{"formula": "single S_Si defect 1.5 Å beneath the Si-terminated IrSi(011) surface", "case": "c > a > b cell setting, S does not stay on the site when relaxed", "xc": "r2SCAN+rVV10 on rescaled rev-vdW-DF2 geometries", "remark": "the same calculation in rev-vdW-DF2 missed its lab check on pure metals; reference state: a whole plane shifted sideways, so it may depend on the slab's size", "segregation energy E_seg with respect to the same type of site at a depth of 4.5 Å (negative if this site is favoured) [eV]": -0.34}
{"formula": "clean (110)-oriented GaAs surface", "case": "C atom (in CH3; bonded to 3 H, and to Ga of the surface) of reacted InMe3 (split into C2H6In (on As) and CH3 (on Ga)), adsorbed at an areal density of 0.74/nm²", "xc": "r2SCAN on r2SCAN+rVV10 geometries", "remark": "other products may be lower", "ground-state partial charge on C from Bader analysis [e]": -0.38, "Q_Bader of C (final state, incl. core-hole charge) [e]": -1.22, "change in adsorbate Bader electron population from the ground state to the core-hole state (overestimates electron transfer)": 0.39}